Simulation summary

## orthorhombic BaCu2O4 in Fmmm, No. 69, temperature: 300
r2SCAN+U results
lattice thermal conductivity along the most conductive direction at 300 K (BTE, r2SCAN+U): 30.88 W m⁻¹ K⁻¹
average lattice thermal conductivity of the isotopically pure crystal at 300 K (BTE, r2SCAN+U): 13.93 W m⁻¹ K⁻¹
Γ_4ph/Γ_total of heat-carrying phonons at 300 K (r2SCAN+U, BTE): 10.8 %
Λ50 (r2SCAN+U phonon BTE, 300 K): 17.9 nm
κL along a at 300 K (BTE, r2SCAN+U): 30.88 W m⁻¹ K⁻¹
b-axis lattice thermal conductivity κl at T = 300 K from Boltzmann transport theory at the r²SCAN+U level: 4.08 W m⁻¹ K⁻¹

## monoclinic Co2Mn5O8 in P2_1, No. 4, temperature: 300
r2SCAN+U results
remark: without scattering by spins
lattice thermal conductivity along the most conductive direction at 300 K (BTE, r2SCAN+U): 3.01 W m⁻¹ K⁻¹
average lattice thermal conductivity of the isotopically pure crystal at 300 K (BTE, r2SCAN+U): 2.50 W m⁻¹ K⁻¹
κL along a at 300 K (BTE, r2SCAN+U): 2.29 W m⁻¹ K⁻¹
b-axis lattice thermal conductivity κl at T = 300 K from Boltzmann transport theory at the r²SCAN+U level: 3.01 W m⁻¹ K⁻¹
phonon thermal conductivity in the c direction at 300 K from the BTE with r2SCAN+U force constants: 2.27 W m⁻¹ K⁻¹